Task: estimate the r2SCAN+rVV10 result for Mg4Ra4SbP3H4 in P3m1 (remark: doubtful: it includes the strain energy of another functional's geometry).
Answer: energy of mixing from RaMgPH and RaMgSbH in the P3m1 structure 7.995 meV/atom